Computed values

[B3PW91] Zn₂GaAl₃O₈ [#166]: computed lowest direct bandgap = 5.814 eV
[DFT (r2SCAN)] LiFeZrSnO₆ [#146] (remark: not the ground state): highest zone-center phonon frequency of the computed cell = 666.5 cm^-1, maximum local spin moment = 4.068 μ_B, energy relative to the composition-weighted average of LiFeSn₂O₆ and LiFeZr₂O₆ in their R3 forms = 21.00 meV per atom